Computed values

Calculations on a Ga atom (bonded to 4 O; to 5 O without the defect; 2.35 Å from the defect) at an O vacancy (charge 0; the missing O was bonded to 1 In, 2 Ga and 1 Zn; nearest metals Ga at 1.5 Å, Zn at 1.7 Å, Ga at 2.4 Å, In at 2.5 Å and In at 3.5 Å) in a-InGaZnO4 cooled at a rate of 270 × 10¹² K/s with LAK on r2SCAN geometries (remark: such values missed their lab check; a learned potential made the glass) yield a C_Q(⁷¹Ga) of 13.5 MHz.